Calculated properties

clean Cu(111) surface, reaction Hf(NMe2)4 → C8H23HfN4* + H* (by C-H scission; Hf(NMe2)4 = tetrakis(dimethylamido)hafnium) at a full inhibitor layer of hexanethiol (bound by HexSH → C6H13S* + ½ H2; 6.1 per nm²), less one molecule per cell,, 1.48 nm² surface unit cell, gas-phase pressure of 10 Pa; transition-state theory on optB88-vdW//r2SCAN+rVV10 (remark: not checked against measurements; a structure isn't fully relaxed; a surface atom is drawn up, over an unknown barrier; from a constrained structure, not a true saddle; includes a rearrangement of the surface; the final products' energy is unknown; the inhibitors move aside, over an unknown barrier; with estimated vibrations); log10 of the net rate per site in s⁻¹ at 150 °C, for this reaction in the absence of competing ones -29.7; log10 of the net rate per site in s⁻¹ at 250 °C, for this reaction in the absence of competing ones -25.0; log10 of the net rate per site in s⁻¹ at 350 °C, for this reaction in the absence of competing ones -21.9
hydroxylated m-ZrO₂(-111) surface (4.5 bridging OH/nm²), reaction C4H9O2* + H2 → C4H10O2 + H* at a full inhibitor layer of butanal (bound by butanal + H* → C4H9O*; 3.0 per nm²), 1.33 nm² surface unit cell, gas-phase pressure of 10 Pa; transition-state theory on r2SCAN+rVV10 (remark: this method missed its lab check on layers' densities and losses; the reference surface relaxed to a lower form); log10 of the net rate per site in s⁻¹ at 150 °C, for this reaction in the absence of competing ones -24.0; log10 of the net rate per site in s⁻¹ at 250 °C, for this reaction in the absence of competing ones -17.8; log10 of the net rate per site in s⁻¹ at 350 °C, for this reaction in the absence of competing ones -13.6; log10 of the net rate per site in s⁻¹ at 450 °C, for this reaction in the absence of competing ones -10.6
a-Si₃N₄ with an areal density of 4.3 per nm² for NH₂ and 4.3 per nm² for NH, reaction [CH3O3S]* + HfCl4 → Cl* + [CH3O3S]HfCl3 at a full inhibitor layer of methanesulfonic acid (bound by MeSO3H + NH2* → CH3SO3* + NH3; 3.4 per nm²), less one molecule per cell,, 1.16 nm² surface unit cell, gas-phase pressure of 10 Pa; transition-state theory on rev-vdW-DF2//r2SCAN+rVV10 (remark: not checked against measurements; its edge-sharing tetrahedra may be unusually reactive; one patch of a glass that a learned potential made; the slab has a lower form; with estimated vibrations); log10 of the net rate per site in s⁻¹ at 150 °C, for this reaction in the absence of competing ones -13.5; log10 of the net rate per site in s⁻¹ at 250 °C, for this reaction in the absence of competing ones -11.1; log10 of the net rate per site in s⁻¹ at 350 °C, for this reaction in the absence of competing ones -9.5
pristine amorphous HfO₂, reaction MoCl5 → MoCl4* + Cl*, 1.19 nm² surface unit cell, gas-phase pressure of 10 Pa; transition-state theory on HSE06-D3(BJ)//r2SCAN+rVV10 (remark: r2SCAN+rVV10 missed its lab check on sticking probabilities; an upper limit; no saddle was found; one patch of a glass that a learned potential made); log10 of the net rate per site in s⁻¹ at 150 °C, for this reaction in the absence of competing ones 4.2; log10 of the net rate per site in s⁻¹ at 250 °C, for this reaction in the absence of competing ones 4.1; log10 of the net rate per site in s⁻¹ at 350 °C, for this reaction in the absence of competing ones 4.1; log10 of the net rate per site in s⁻¹ at 450 °C, for this reaction in the absence of competing ones 4.1